Simulation summary

With DFT (LDA), we obtain for Hf<sub>2</sub>TiRu<sub>4</sub>Al (space group Pmmm, No. 47) (remark: doubtful: it includes the strain energy of another functional's geometry) an E<sub>mix</sub> (ref. Hf<sub>3</sub>Ru<sub>4</sub>Al and Ti<sub>3</sub>Ru<sub>4</sub>Al, both Pmmm) of 16.17 meV/atom.